H4 La2 Se1 (space group P-3m1, #164); DFT (r2SCAN); ion-clamped dielectric constant (r²SCAN): 7.52
monoclinic copper difluoride (space group P21/c, #14); DFT (r2SCAN); magnetic moment: 0.00 μ_B/atom
Cs2Gd6N2Te7 (space group C2/m); r2SCAN+rVV10 (remark: the magnetic order is undecided); highest magnetic moment on any atom: 6.91 Bohr magnetons; saturation magnetisation μ_0M_s: 0.00 T; energy by which FM order is favored over the best competing order: -2 meV per magnetic atom
iridium(VI) oxide (IrO3) (space group R-3c, #167), N interstitial defect; DFT (r2SCAN); ΔV_rel(N_i): 24.6 Å³; change in total magnetic moment of the cell on adding one N atom: 1.59 Bohr magnetons